{"formula": "tetragonal ordered Mg₀.₅Cd₀.₂₅Zn₀.₂₅S", "sg": "I4̄2m", "case": "neutral Zn vacancy (V_Zn), Zn-rich regime", "xc": "r2SCAN+rVV10", "energy of formation [eV]": 4.92}
{"formula": "ilmenite-type NiMnO3", "sg": "R-3", "case": "neutral O vacancy, O-rich", "xc": "r2SCAN+U", "energy of formation [eV]": 3.50}
{"formula": "Zn3Ga2Se6", "sg": "R3", "case": "neutral Se vacancy, Se-rich", "xc": "r2SCAN", "energy of formation [eV]": 2.63}
{"formula": "rhombohedral Fe₇Ga₆", "sg": "R3̄m", "case": "neutral Fe vacancy (V_Fe), Fe-rich regime", "xc": "r2SCAN", "energy of formation [eV]": 0.90}
{"formula": "monoclinic CuHo₅S₄", "sg": "C2/m", "case": "neutral Cu vacancy (V_Cu), Cu-rich regime", "xc": "r2SCAN", "energy of formation [eV]": 0.70}
{"formula": "monoclinic ordered AgGaTe₀.₅Se₁.₅", "sg": "C2", "case": "neutral Ag vacancy (V_Ag), Ag-rich regime", "xc": "r2SCAN+rVV10", "energy of formation [eV]": 0.50}
{"formula": "monoclinic C₂Nb₂V", "sg": "C2/m", "case": "neutral C vacancy (Vac_C), C-rich regime", "xc": "r2SCAN", "energy of formation [eV]": 1.84}
{"formula": "monoclinic Mo₂O₁₂Y₅", "sg": "C2", "case": "neutral Mo vacancy (V_Mo), Mo-rich regime", "xc": "r2SCAN+U", "energy of formation [eV]": 3.22}
{"formula": "Tl6Te3S", "sg": "C2/m", "case": "neutral S vacancy, S-rich", "xc": "r2SCAN", "energy of formation [eV]": 1.82}
{"formula": "orthorhombic Ca₂Se₄Sn", "sg": "Pnma", "case": "neutral Se vacancy (V_Se), Se-rich regime", "xc": "r2SCAN", "energy of formation [eV]": 1.78}
{"formula": "LaPtAl4", "sg": "Cmcm", "case": "neutral Al vacancy, Al-rich", "xc": "r2SCAN", "energy of formation [eV]": 1.20}
{"formula": "orthorhombic B₃NTi₃", "sg": "Cmcm", "case": "neutral N vacancy (V_N), N-rich regime", "xc": "r2SCAN", "energy of formation [eV]": 3.70}
{"formula": "monoclinic C₆Ta₅Ti", "sg": "C2/m", "case": "neutral C vacancy (V_C), C-rich regime", "xc": "r2SCAN", "energy of formation [eV]": 0.67}
{"formula": "tetragonal BeHg₄Se₅", "sg": "I4̄", "case": "neutral Hg vacancy (V_Hg), Hg-rich regime", "xc": "r2SCAN+rVV10", "energy of formation [eV]": 1.73}
{"formula": "hexagonal HfMoN₂", "sg": "P6₃/mmc", "case": "neutral N vacancy (V_N), N-rich regime", "xc": "r2SCAN", "energy of formation [eV]": 2.90}
{"formula": "rhombohedral B₂CaO₆Ti", "sg": "R3̄", "case": "neutral Ti vacancy (V_Ti), Ti-rich regime", "xc": "r2SCAN", "energy of formation [eV]": 15.84}